First-principles data

Q: What does r2SCAN molecular dynamics give for the recoil ejection of As from the surface of bare InAs(110) (kick along the outward normal to the As atom, which has 3 As-In bonds to the surface and is outermost, 1.57 nm² cell at 0 K, one trajectory after a recoil of 6.863 eV)?
A: The outward normal displacement of As at t = 142.08 fs is 3.51 angstrom and the outward normal displacement of As at t = 178.83 fs is 4.02 angstrom.